DFT results

* CoCrSi [Pnma], (210) facet: DFT-r2SCAN work function 4.7 eV